formula & case & theory & remark & ΔE$_{ads}$ for the molecularly adsorbed state (negative = stable) [eV] \\
\hline
methylated amorphous SiO2 (a model of SiOCH), with 2.8 Si-CH3 and 1.4 OH per nm² & (1-ethyl-1,4-cyclohexadiene)(ethylbenzene)ruthenium adsorbed on a full inhibitor layer of bis(dimethylamino)dimethylsilane (bound by SiMe2(NMe2)2 + H* → SiC4H12N* + C2H7N; 0.7 per nm²), 1.45 nm² cell & optB88-vdW//r2SCAN+rVV10 & not checked against measurements; one patch of a glass that a learned potential made; the slab may have a lower form & -0.98 \\